First-principles data

Compound & System & Functional & Remark & Et − Ev (0/-1), a-In2O3 [eV] \\
\hline
V_O with added N near the a-HfO2/a-In2O3 interface & 1.3 Å into the amorphous In2O3 from interface 1 & TASK & one site in one model; a metastable level in HSE06; the glass itself may hold the carrier; the same calculation in HSE06 missed its lab check & 1.63 \\